DFT results

compound	space group	functional	mean on site force constant (Sr) [N/m]	mean on site force constant (Fe) [N/m]	mean on site force constant (Ta) [N/m]	mean on site force constant (O) [N/m]
Sr2FeTaO6	P21/c, monoclinic	r2SCAN+U	102	238	501	189